Crystal & Symmetry & System & Method & Result \\
\hline
Bi$_{2}$Sc$_{6}$SbTe$_{3}$ & C2/m & (001) in-plane biaxial strain of -4.5% & r²SCAN & density of states N(E) averaged over approximately E$_{F}$ ± 0.4 eV 0.517 states/eV per atom; energy relative to the unstrained structure 34.16 meV atom⁻¹; average in-plane stress (σ$_{xx}$ + σ$_{yy}$)/2 (tensile > 0) -4.801 GPa \\
Cu2CdSnS2Se2 & P1 & P1 order with 67% unlike pairs & PBE0 & calculated E$_{g}$ 1.53 eV \\